DFT results

GGA-PBE gives Cd4Hg2S3Se3 in P-3m1, no. 164 an average volume per atom of 22.6 Å^3/atom.

PET-OMat-S (machine-learned potential) predicts that TiRuPb in P-62m, no. 189 (at 2 GPa) has an average volume per atom of 18.6 Å^3/atom.

GGA-PBEsol gives In2GaAlN4 in P3m1 (P3m1 order with 40% unlike pairs) an average volume per atom of 13.1 Å^3/atom.

GGA-PBE gives WMoN2 in P3m1, no. 156 (+1.5% biaxial strain in the (10-10) plane) an average volume per atom of 12.0 Å^3/atom.